Q: What does DFT-LDA give for ordered Sr₀.₅Ca₀.₅ZrO₃ in I-42m (remark: doubtful: it includes the strain energy of another functional's geometry)?
A: The mixing energy relative to SrZrO₃ and CaZrO₃ in the I4/mcm structure is -1.877 meV/atom.